Simulation summary

Formula & Symmetry & Case & Theory & Thermopower at 300 K for a doping level of 1e+18 cm⁻³ [uV/K] & Thermopower at 300 K for a doping level of 1e+19 cm⁻³ [uV/K] & Thermopower at 300 K for a doping level of 1e+20 cm⁻³ [uV/K] & Thermopower at 300 K for a doping level of 1e+21 cm⁻³ [uV/K] \\
\hline
In2Se2S & I41md, No. 109 & mobile holes (h⁺) & r2SCAN + spin-orbit coupling & 519 & 329 & 178 & 75 \\